{"compound": "low-density non-crystalline InGaZnO4 (mass density 5.53 g/cm³)", "system": "Ga atom (bonded to 4 O; 3.45 Å from the defect) at an O vacancy holding one H (charge -1; as H on metal; the missing O was bonded to 2 In and 1 Ga; nearest metals Ga at 2.0 Å, In at 2.6 Å, In at 2.9 Å, Ga at 2.9 Å and Zn at 3.3 Å)", "method": "r²SCAN", "remark": "not checked against measurements; a learned potential made the glass; metals trap two of the electrons, and in HSE06 such forms are almost never as stable as charge +1; without the cell's charged background, about 0.2 eV higher per unit of positive charge; with the core hole its sign may differ", "initial-state Ga 1s core-level shift (CLS) from the mean Ga binding energy in the defect-free film [eV]": -0.34, "initial-state chemical shift of the Ga 1s XPS binding energy from the same atom's defect-free value [eV]": 0.01}
{"compound": "amorphous oxide with a metal composition of In:Ga:Zn = 1:4:1", "system": "Ga atom (bonded to 4 O; 2.83 Å from the defect) at interstitial H (charge +1; as a hydroxyl; nearest metals Ga at 2.5 Å, Ga at 2.5 Å, Ga at 2.7 Å, Ga at 2.7 Å and Ga at 2.8 Å)", "method": "r²SCAN", "remark": "not checked against measurements; a learned potential made the glass; without the cell's charged background, about 0.2 eV higher per unit of positive charge; with the core hole its sign may differ", "initial-state Ga 1s core-level shift (CLS) from the mean Ga binding energy in the defect-free film [eV]": 0.33, "initial-state chemical shift of the Ga 1s XPS binding energy from the same atom's defect-free value [eV]": 0.13}